DFT results

With r2SCAN+rVV10, we obtain for Hf$_{0.5}$Zr$_{0.5}$O$_{2}$:Y,P (6.25 and 6.25 cat%, respectively) in the monoclinic P21/c phase (stress-free, one quasi-random Hf14Zr14Y2P2O64 cell) (remark: not checked against measurements) a shortest axis of the pseudocubic unit cell of 5.166 Å, a middle pseudocubic lattice parameter of 5.171 Å and a longest edge of the pseudocubic cell of 5.364 Å. With DFT-r2SCAN, we obtain for antipolar orthorhombic (Pbca) ZrO2 with Ga on 6.25% of the cation sites and compensating vacancies on 1.56% of the O sites (clamped to the polar phase's (001) plane at -3% biaxial strain, in its own lowest orientation, one quasi-random Zr30Ga2O63 cell) (remark: not checked against measurements) a shortest axis of the pseudocubic unit cell of 4.910 Å, a middle pseudocubic lattice parameter of 5.122 Å and a longest edge of the pseudocubic cell of 5.294 Å. Calculations on tetragonal P42/nmc Hf$_{0.5}$Zr$_{0.5}$O$_{2}$ in which N replaces 3.12% and F replaces 3.12% of the anions (stress-free, one quasi-random Hf16Zr16O60N2F2 cell) with DFT-PBEsol (remark: not checked against measurements; the tetragonal cell is distorted, and is tetragonal only on average) yield a shortest axis of the pseudocubic unit cell of 5.072 Å, a middle pseudocubic lattice parameter of 5.086 Å and a longest edge of the pseudocubic cell of 5.193 Å. With DFT-HSE06, we obtain for tetragonal P42/nmc ZrO$_{2}$ in which N replaces 1.56% and H replaces 1.56% of the anions (stress-free, Zr32O62NH cell) (remark: not checked against measurements) a shortest axis of the pseudocubic unit cell of 5.074 Å, a middle pseudocubic lattice parameter of 5.076 Å and a longest edge of the pseudocubic cell of 5.197 Å. With DFT (LDA), we obtain for monoclinic (P21/c) HfO2 with N on 3.12% of the anion sites and compensating vacancies on 1.56% of the O sites (clamped to the polar phase's (001) plane at 0% biaxial strain, in its own lowest orientation, Hf32O61N2 cell) (remark: not checked against measurements) a shortest axis of the pseudocubic unit cell of 4.980 Å, a middle pseudocubic lattice parameter of 5.178 Å and a longest edge of the pseudocubic cell of 5.224 Å. Calculations on Hf$_{0.5}$Zr$_{0.5}$O$_{2}$, tetragonal, S.G. P42/nmc, cation sites 6.25% Si and 6.25% Ce (stress-free, one quasi-random Hf14Zr14Si2Ce2O64 cell) with DFT-PBEsol (remark: not checked against measurements; the tetragonal cell is distorted, and is tetragonal only on average) yield a shortest axis of the pseudocubic unit cell of 5.053 Å, a middle pseudocubic lattice parameter of 5.080 Å and a longest edge of the pseudocubic cell of 5.241 Å. With DFT-r2SCAN, we obtain for polar orthorhombic (Pca21) Hf0.5Zr0.5O2 with Sr on 3.12% of the cation sites and compensating vacancies on 1.56% of the O sites (clamped to the polar phase's (001) plane at 0% biaxial strain, in its own lowest orientation, one quasi-random Zr16Hf15SrO63 cell) (remark: not checked against measurements) a shortest axis of the pseudocubic unit cell of 5.057 Å, a middle pseudocubic lattice parameter of 5.102 Å and a longest edge of the pseudocubic cell of 5.278 Å. Calculations on ZrO$_{2}$ + 12.5 at.% Y (cation basis), orthorhombic Pbca, antipolar, with 3.12% of O sites empty to balance the dopant charge (clamped to the polar phase's (111) plane at +2% biaxial strain, in its own lowest orientation, one quasi-random Zr28Y4O62 cell) with DFT-r2SCAN (remark: not checked against measurements) yield a shortest axis of the pseudocubic unit cell of 5.144 Å, a middle pseudocubic lattice parameter of 5.200 Å and a longest edge of the pseudocubic cell of 5.305 Å.